A neutral Zn-on-S antisite (ZnS) (site 1 of 3) in 6H-ZnS (36-atom cell) was studied in PBEsol, where its average outward movement of the atoms coordinating the defect site equals 0.123 Å and its largest displacement of a host atom equals 0.192 Å. A neutral C-on-Ge antisite (CGe) (next to 3 C) in C1 Ge3 (space group P3m1) (36-atom cell) was studied in PBE, where its average outward movement of the atoms coordinating the defect site equals -0.568 Å and its largest displacement of a host atom equals 0.569 Å.